Simulation summary

crystal & symmetry & system & method & result \\
\hline
Sc2Rh4ZnSn & R-3m & In dopant on a Zn site, on 1 of 4 sublattice sites & PBEsol & N(E) within ~0.4 eV of EF 0.422 states/eV per atom \\
Nb5Te4 & I4/m & - & r2SCAN+SOC & N(E) within ~0.4 eV of EF 0.601 states/eV per atom \\
Fe2GaAl & Pm-3m & neutral Fe-on-Ga antisite (site 2 of 2), 32-atom cell & PBEsol & N(E) within ~0.4 eV of EF 1.113 states/eV per atom; spin polarization near EF -45.46 %; net magnetic moment of the simulation cell (spin only) 12.72 μB; largest atomic spin magnetic moment 2.250 μB \\
MnPtNi2N & P4/mmm & - & r2SCAN+rVV10 & N(E) within ~0.4 eV of EF 0.714 states/eV per atom; spin polarization near EF -23.40 %; largest atomic spin magnetic moment 3.287 μB \\
In2Ga3Sb5 & F222 & - & r2SCAN+SOC & N(E) within ~0.4 eV of EF 0.384 states/eV per atom \\
Sc4O & Pm-3m & neutral Sc monovacancy (12-fold site), 35-atom supercell & r2SCAN & N(E) within ~0.4 eV of EF 1.298 states/eV per atom \\
Au4In10Bi & P-1 & neutral B interstitial, 30-atom cell & r2SCAN & N(E) within ~0.4 eV of EF 0.346 states/eV per atom \\
Nb2VN3 & R32 & - & r2SCAN & N(E) within ~0.4 eV of EF 0.165 states/eV per atom \\
Ti6Ir7Al16 & Fm-3m & As dopant on an Al site (13-fold site), on 1 of 16 sublattice sites & PBEsol & N(E) within ~0.4 eV of EF 0.464 states/eV per atom \\
GaAl2N2As & P1 & neutral Al antisite on the As site (site 2 of 2), 24-atom supercell & HSE12s & N(E) within ~0.4 eV of EF 0.066 states/eV per atom \\
V5Se4 & I4/m & Si dopant on a vanadium site (12-fold site), 20% Si-doped & AM05 & N(E) within ~0.4 eV of EF 0.709 states/eV per atom \\
Mg2PdNi & P4/mmm & Al dopant on a Mg site, on 1 of 16 sublattice sites & r2SCAN & N(E) within ~0.4 eV of EF 0.375 states/eV per atom \\
Ti3Ta3C4Si2 & P-3m1 & neutral Ta monovacancy (6-fold site), 48-atom supercell & PBEsol & N(E) within ~0.4 eV of EF 0.303 states/eV per atom \\
La2IrRh3Ga4 & P-4m2 & neutral Ga monovacancy (next to 1 Ga, 2 Ir and 2 Rh), 30-atom supercell & PBEsol & N(E) within ~0.4 eV of EF 0.511 states/eV per atom \\
cobalt distannide & I4/mcm & Sb dopant on a Sn site, 6.25% Sb-doped & r2SCAN & N(E) within ~0.4 eV of EF 0.490 states/eV per atom \\
RuIr3O8 & R-3 & neutral Ru-on-Ir antisite, 24-atom cell & PBEsol & N(E) within ~0.4 eV of EF 0.583 states/eV per atom \\